Task: estimate the r²SCAN result for an O atom (bonded to 4 In; 3.35 Å from the defect) at an O vacancy holding one H (charge -1; as H on metal; the missing O was bonded to 2 In and 1 Zn; nearest metals In at 2.0 Å, In at 2.1 Å, Zn at 2.7 Å, Zn at 3.5 Å and In at 3.6 Å) in amorphous InGaZnO4 of low density (5.53 g/cm³) (remark: not checked against measurements; a learned potential made the glass; it may ionize in a larger cell; metals trap two of the electrons, and in HSE06 such forms are almost never as stable as charge +1; without the cell's charged background, about 0.2 eV higher per unit of positive charge; with the core hole its sign may differ).
Answer: initial-state chemical shift of the O 1s binding energy from its mean in the defect-free film 0.02 eV and initial-state contribution to the O 1s binding energy shift, referenced to the same atom with no defect present 0.11 eV